First-principles data

[DFT-PBEsol] Mg3VRh4 (R-3m): resistivity ρ at 300 K = 18 μΩ·cm
[DFT (r2SCAN)] face-centered cubic Ag: resistivity ρ at 300 K = 2 μΩ·cm; vs experiment: resistivity = 1.62 μΩ cm (bulk)
[DFT (r2SCAN)] Hf2NbGe (P4/mmm): resistivity ρ at 300 K = 36 μΩ·cm
[DFT (r2SCAN)] TaZrC (P31m), at the lattice parameters of TaNbC: resistivity ρ at 300 K = 76 μΩ·cm